Calculated properties

conversion of adsorbed AlH(CH$_3$)$_2$Cl and adsorbed Ir(CO)$_3$ into adsorbed Al(CH$_3$)$_2$Cl and adsorbed IrH(CO)$_3$ on Al/Ir-terminated IrAl(110) / harmonic transition-state theory on optB88-vdW//rev-vdW-DF2 (remark: the same calculation in rev-vdW-DF2 missed its lab check on barriers) / lg(k$_{rev}$/s⁻¹) at 300 °C, site-normalised, unit coverages 7.2
AlH$_2$(hfac)(a) → AlH$_2$(a) + hfac(a) on the rhodium (111) surface, hfac: hexafluoroacetylacetonate / harmonic transition-state theory on r²SCAN+rVV10//rev-vdW-DF2 (remark: the same calculation in rev-vdW-DF2 missed its lab check on barriers; a bond is so stretched that an adsorbate may be little more than its pieces; only an estimate, as no saddle converged; the slab's lower magnetic state isn't used) / lg(k$_{rev}$/s⁻¹) at 300 °C, site-normalised, unit coverages 7.6
the reaction SiHOCH3* → CH3O* + SiH* on Si-terminated TaSi2(10-12) / harmonic transition-state theory on r²SCAN+rVV10//rev-vdW-DF2 (remark: the same calculation in rev-vdW-DF2 missed its lab check on barriers) / lg(k$_{rev}$/s⁻¹) at 300 °C, site-normalised, unit coverages 7.7
the reaction Mo(NH2)Br* + H* → Mo(NH2)* + HBr* on Mo/N-terminated β-Mo2N(001) / harmonic transition-state theory on r²SCAN+rVV10//rev-vdW-DF2 (remark: the same calculation in rev-vdW-DF2 missed its lab check on barriers; the saddle is only one stage's, and another may be higher; DFT didn't follow the whole path) / lg(k$_{rev}$/s⁻¹) at 300 °C, site-normalised, unit coverages 11.9